Crystal & Space group & Case & Method & Remark & Electron effective mass m* [m_0] \\
\hline
Mg₃Zn₃S₅Se & #156 & - & revPBE & - & 0.21 \\
Pb₂TiHfO₆ & #123 & at 2 GPa & DFT-PBEsol & doubtful & 0.74 \\
ScInGaN₃ & #164 & - & DFT-PBE & - & 0.30 \\
ordered Ga₀.₈Al₀.₂P & #8 & - & WC & doubtful & 0.34 \\
HfSn₂SiO₈ & #35 & uniaxially strained by -0.75% along [010] & DFT-PBEsol & - & 0.31 \\
Sr₂OI₂ & #65 & - & DFT-PBE & - & 0.65 \\
ordered Sn₀.₅Si₀.₅O₂ & #164 & - & DFT-PBE & - & 0.44 \\
KSr2AsI2 & P-6m2 & - & DFT-PBE & - & 0.21 \\
Hf₄N₄SO & #8 & - & DFT-PBE & - & 1.15 \\
Mn2SeSO8 & Amm2 & +1% biaxial strain in the (001) plane & DFT-PBE & doubtful & 1.37 \\
Na3LiNb4O12 & C2 & +1.5% biaxial strain in the (001) plane & r²SCAN+D3(BJ)-ATM & - & 3.34 \\
Ba₂OSe & #156 & - & DFT-PBE & - & 0.37 \\